Calculated properties

We ran transition-state theory on RPBE with r2SCAN+rVV10's prefactor on an individual Pt adatom on Au(111) at +3% (tensile) in-plane biaxial strain (remark: not checked against measurements; the prefactor is assumed, and may be tenfold off) and found that its rate per path of exchange with a surface atom (25 °C) is 960000 s⁻¹, its rate per path of exchange with a surface atom (100 °C) is 1.9e+07 s⁻¹, its rate per path of exchange with a surface atom (250 °C) is 5.5e+08 s⁻¹ and its rate per path of exchange with a surface atom (400 °C) is 3.6e+09 s⁻¹.